{"compound": "cubic BaF2", "space_group": "Fm-3m", "method": "vdW-DF2", "long-wavelength transverse optical (TO) phonon frequency [cm-1]": 178, "experiment": "zone-centre TO phonon = 187.5 cm⁻¹ (fluorite, 298 K)"}